According to r2SCAN, the 197Au nuclear gamma resonance (NGR) spectrum of tetragonal AlAu$_{2}$Sc$_{2}$ (space group P4/mbm, tetragonal) has a QS(Au) of 2.21 mm/s, a V$_{zz}$(Au) of 19.9 ×10²¹ V/m² and a quadrupole asymmetry parameter for gold of 0.55.
At the r2SCAN+rVV10 with HSE06 band edges level, monolayer Bi2Te3 on Ru(0001) (remark: the sheet didn't stay whole; this method failed a lab check: a barrier's change between two contacts, against spectra) shows a Schottky barrier to the conduction band of -0.724 eV and a Schottky barrier to the valence band of 1.162 eV.
At the r2SCAN+rVV10 level, the 193Ir Mössbauer spectrum of KCdIrCl6 (space group P312) shows a QS(Ir) of 0.11 mm/s, a V$_{zz}$(Ir) of 0.74 ×10²¹ V/m² and a quadrupole asymmetry parameter for iridium of 0.00.
At the r2SCAN shifted to the HSE06 gap level, monoclinic NpErSr$_{2}$N$_{4}$ (space group P2/m, monoclinic) shows an index of refraction at 589 nm for light polarized 31° from the c-axis of 2.63, a refractive index for 589 nm light polarised parallel to the b-axis of 2.80 and an index of refraction at 13° to the a-axis for a wavelength of 589 nm of 2.83.
At the r2SCAN with HSE06 band edges level, aluminum substituting for hafnium (AlHf) in trigonal HfLi$_{2}$F$_{6}$ (space group P$\bar{3}$1m, trigonal) (defect formation energy minimized over growth conditions) (remark: further charges may be stable) shows an E$_{form}$ at the VBM (q = 0) of 0.63 eV and an E$_{form}$ at the VBM (q = -1) of 4.24 eV.
According to r2SCAN, the 193Ir nuclear gamma resonance (NGR) spectrum of monoclinic In$_{2}$IrCa$_{8}$ (space group C2/m, monoclinic) has a QS(Ir) of -2.09 mm/s, a V$_{zz}$(Ir) of -12.5 ×10²¹ V/m² and a quadrupole asymmetry parameter for iridium of 0.72.
According to r2SCAN, the 193Ir nuclear gamma resonance (NGR) spectrum of hexagonal IrCoV (space group P6$_{3}$/mmc, hexagonal) has a QS(Ir) of -2.32 mm/s, a V$_{zz}$(Ir) of -15.1 ×10²¹ V/m² and a quadrupole asymmetry parameter for iridium of 0.00.
According to r2SCAN with HSE06 band edges, Ca on Na's site in Na2PdO2 (space group Immm) (in the growth that favours it most) (remark: further charges may be stable) has an E$_{form}$ at the VBM (q = +1) of -0.13 eV.
At the r2SCAN level, orthorhombic PtIrFeTa (space group Pmmm, orthorhombic) shows a V$_{zz}$(Ta) of 3.91 ×10²¹ V/m², a quadrupole asymmetry parameter for tantalum of 0.72 and a Ta NQCC (absolute value) of 300 MHz.
At the HSE06 + spin-orbit coupling level, hole-type charge carriers in monoclinic AgPSe$_{3}$ (space group C2/m, monoclinic) shows a peak thermoelectric power factor per relaxation time at 300 K of 24 ×10¹⁰ W/(m K² s), a peak thermoelectric power factor per relaxation time at 600 K of 46 ×10¹⁰ W/(m K² s) and a peak thermoelectric power factor per relaxation time at 900 K of 65 ×10¹⁰ W/(m K² s).
According to r2SCAN + spin-orbit coupling, hexagonal Cu$_{6}$PdNi$_{2}$ (space group P$\bar{6}$m2, hexagonal) has a MAE density of 0.010 MJ/m³ and an E$_{MCA}$ of 0.0033 meV per magnetic atom.
At the r2SCAN + spin-orbit coupling level, hexagonal Co$_{3}$FeYB (space group P6/mmm, hexagonal) shows an orbital moment per Fe atom (M ∥ c) of 0.048 Bohr magnetons and a m$_{orb}$(Fe) for M ∥ a of 0.054 Bohr magnetons.
According to r2SCAN, tetragonal AuLaH (space group P4/nmm, tetragonal) has an Au NQCC (absolute value) of 63.3 MHz and a highest Au NQR frequency of 31.7 MHz.
At the r2SCAN + spin-orbit coupling level, O3-type CrKO$_{2}$ shows an orbital moment per Cr atom (M ∥ c) of -0.025 Bohr magnetons.
According to r2SCAN with HSE06 band edges, a niobium-on-lithium antisite (NbLi) in ferroelectric NbLiO$_{3}$ (space group R3c, rhombohedral) (remark: further charges may be stable) has an emission linewidth at 300 K for hole capture by the +3 charge state of 0.61 eV.
According to r2SCAN+rVV10, monoclinic PaMgRb$_{2}$S$_{4}$ (space group P2/m, monoclinic) has a cohesive energy (E$_{coh}$) of 4.54 eV/atom and a D$_{calc}$ of 4.36 g/cm^3.
At the r2SCAN level, monoclinic AuY$_{2}$Ge (space group P2$_{1}$/m, monoclinic) shows a V$_{zz}$(Au) of -14.8 ×10²¹ V/m², a quadrupole asymmetry parameter for gold of 0.85, an Au NQCC (absolute value) of 196 MHz and a highest Au NQR frequency of 109 MHz.
At the r2SCAN + spin-orbit coupling level, Ni3Ti-type Pt$_{3}$Hf (remark: The undoped crystal's own electrons and holes change the coefficient by 10 μV/K or more up to 10²⁰ per cm³ at 300 K, up to 10²¹ at 600 K and up to 10²¹ at 900 K, and the second set's often at heavier doping and lower temperature too. Those values, of which some even have their sign reversed, hang on the overlap, and on giving electrons and holes the same relaxation time) shows a S$_{undoped}$(300 K) with DOS scattering of 6 μV/K, a S$_{undoped}$(600 K) with DOS scattering of 0 μV/K and a S$_{undoped}$(900 K) with DOS scattering of -6 μV/K.
At the HSE06 level, rhodium substituting for hafnium (RhHf) in amorphous HfO$_{2}$ (site average) (remark: this method missed its lab check; a learned potential made the glass) shows a vertical charge transition level above the VBM, charge -1 to 0 of 0.91 eV, an E$_{c}$ − E$_{vert}$(-1→0) of 4.75 eV, a vertical charge transition level above the VBM, charge -1 to -2 of 5.02 eV, an E$_{c}$ − E$_{vert}$(-1→-2) of 0.63 eV, a vertical charge transition level above the VBM, charge -2 to -1 of 1.57 eV and an E$_{c}$ − E$_{vert}$(-2→-1) of 4.09 eV.
According to r2SCAN + spin-orbit coupling, triclinic Ge$_{3}$Si$_{13}$ (space group P1, triclinic) (remark: The undoped crystal's own electrons and holes change the coefficient by 10 μV/K or more up to 10¹⁹ per cm³ at 900 K, and the second set's often at heavier doping and lower temperature too. Those values hang on the gap, and on giving electrons and holes the same relaxation time. r2SCAN usually makes a gap too narrow. HSE06 gives these bands a gap of 1.06 eV) has a S$_{undoped}$(900 K) with DOS scattering of 83 μV/K.
At the r2SCAN level, orthorhombic NiVNb (space group Imma, orthorhombic) shows a paramagnetic Curie temperature θ$_{p}$ of 42 K.
According to r2SCAN, the 193Ir nuclear gamma resonance (NGR) spectrum of orthorhombic IrNiCrMo (space group Pmmm, orthorhombic) has a QS(Ir) of -0.96 mm/s, a V$_{zz}$(Ir) of -6.23 ×10²¹ V/m² and a quadrupole asymmetry parameter for iridium of 0.08.
According to r2SCAN, CaPt6B4 (space group P-3m1) has a V$_{zz}$(Pt) of 26.5 ×10²¹ V/m² and a quadrupole asymmetry parameter for platinum of 0.18.
According to r2SCAN + spin-orbit coupling, orthorhombic CoMnSi has a MAE density of 0.0058 MJ/m³ and an E$_{MCA}$ of 0.0007 meV per magnetic atom.